When a H_{i}× center in rhombohedral Ca2SnBiO6 in R3 (30-atom cell) is calculated with DFT-r2SCAN, the electronic density of states near the Fermi level (within about 0.4 eV) is 0.061 states/eV per atom. We ran PBEsol+SOC on a (001)-oriented film of Ta2Rh2In (about 8 Å thick (on the ordered crystal's own axes)) and found that its vacuum work function is 4.5 eV.